Pb2TiSnO6 (Pmm2), (001) in-plane biaxial strain of -0.75% by PBEsol => atomic volume 13 Å^3/atom
ordered Hf0.5Zr0.5GeO4 (I-4), uniaxial strain ε = -1.5% along [110] by PBE => atomic volume 11 Å^3/atom